First-principles data

* CuAu-I ordered In0.5Ga0.5As, complex of a Be-on-Ga substitution and a S-on-As substitution (Be_Ga–S_As), In and Ga in alternate (001) planes (the real alloy is mostly random), charge 0, atom: S with 1 Be at 2.31 Å, 1 Ga at 2.51 Å and 2 In at 2.64 Å, part of the defect: PBEsol ΔSCF on r2SCAN geometries (remark: such values missed their lab check, which had only other elements; one k-point can split like atoms by about 0.3 eV) ΔEB(S 2p) relative to S_As (q = +1) -0.21 eV
* diamond (C), complex of a substitutional Mg dopant and a substitutional S dopant (Mg_C–S_C), charge -2, atom: S with 4 C at 1.75 to 1.94 Å and 1 Mg at 2.18 Å, part of the defect: HSE06 ΔSCF on r2SCAN geometries (remark: such values missed their lab check, which had only other elements; one k-point can split like atoms by about 0.3 eV) ΔEB(S 2p) relative to S_C (q = +2) -7.46 eV
* 2H-MoS2, complex of a P-on-S substitution and a Mo vacancy defect (P_S–Vac_Mo), 2H polytype, at the measured lattice, charge -3, atom: S with 1 P at 2.08 Å and 2 Mo at 2.42 Å, 1.9 Å from the defect: r2SCAN ΔSCF (remark: such values missed their lab check, which had only other elements; an unsure alignment) S 2p binding energy shift with respect to the pristine bulk -0.71 eV, initial-state S 2p binding-energy shift with respect to the pristine crystal -0.78 eV
* diamond-cubic Ge [Fd-3m], S on Ge's site next to Sb on Ge's site, at the measured lattice, charge +1, atom: S with 3 Ge at 2.39 Å, part of the defect: r2SCAN ΔSCF (remark: such values missed their lab check, which had only other elements; one k-point can split like atoms by about 0.3 eV) ΔEB(S 2p) relative to S_Ge (q = 0) 0.13 eV, S 2p initial-state CLS vs. S_Ge (q = 0) 0.10 eV, final-state contribution to the S 2p core-level shift relative to S on the Ge site in charge state 0 0.03 eV
* monoclinic HfO2, complex of a Mg-on-Hf substitution and a S-on-O substitution (Mg_Hf–S_O), charge +2, on the O site with 3 Hf at 2.04 to 2.14 Å, atom: S with 2 O at 1.57 to 1.62 Å, 1 Mg at 2.34 Å and 2 Hf at 2.64 to 3.31 Å, part of the defect: PBEsol ΔSCF on r2SCAN geometries (remark: such values missed their lab check, which had only other elements) ΔEB(S 2p) relative to S_O (q = 0) 5.20 eV
* zincblende ZnS [No. 216], complex of an Al-on-Zn substitution and an Al-on-Zn substitution (Al_Zn–Al_Zn), charge 0, atom: S with 2 Zn at 2.32 Å and 2 Al at 2.38 to 2.39 Å, 2.4 Å from the defect: r2SCAN ΔSCF (remark: such values missed their lab check, which had only other elements) S 2p binding energy shift with respect to the pristine bulk -0.29 eV, initial-state S 2p binding-energy shift with respect to the pristine crystal -0.16 eV, screening contribution to the S 2p binding-energy shift with respect to the pristine crystal -0.13 eV